We ran r²SCAN+rVV10 on a-Zr<sub>0.62</sub>Ta<sub>0.24</sub>Hf<sub>0.14</sub>O<sub>2.12</sub> (remark: a learned potential made the glass) and found that its density is 6.802 g/cm³, its Young's modulus is 121 GPa, its mean coordination of the cations is 6.41, its mean bond length is 2.098 Å and its formation energy is -3.50 eV/atom.